Computed values

Task: estimate the rev-vdW-DF2 result for a bilayer of α-In2Se3 (fourfold side down) sliding from AbBcA BcCaB to AbBcA CaAbC stacking (site letters run upward through the stack, cations lowercase and anions uppercase) (remark: not checked against measurements; rough, as the gap is nearly or fully closed; a layer's own planes slip at some shifts, so it may keep its form only by symmetry).
Answer: change in the potential step ΔV = V(vacuum above) − V(vacuum below) 17.9 mV and switchable vertical polarization in 2D (half the absolute difference in areal dipole density between the two states) 0.079 pC/m